formula	space group	theory	result
orthorhombic La3Mn4Sn4	Immm	r2SCAN	mean net atomic charge of La from Bader analysis 1.38 e; mean net atomic charge of Mn from Bader analysis 0.24 e; mean net atomic charge of Sn from Bader analysis -1.28 e
orthorhombic NbV2B	Cmcm	r2SCAN	PDOS(E_F) of niobium 4d orbitals per eV per atom of Nb 0.43; PDOS(E_F) of vanadium 3d orbitals per eV per atom of V 1.00; PDOS(E_F) of boron 2p orbitals per eV per atom of B 0.11